{"formula": "aminated m-HfO2(001) bearing 3.8 μ-NH2 and 3.8 μ-OH per nm²", "case": "recoil ejection of H from the surface, H recoil perpendicular to and away from the surface, site 1.39 Å below the outermost atom, 1 H–O surface bond, cell area 1.06 nm², 0 K", "xc": "HSE06 on r2SCAN geometries", "remark": "not checked against measurements", "energy to remove a neutral H atom to infinity without relaxation [eV]": 5.38}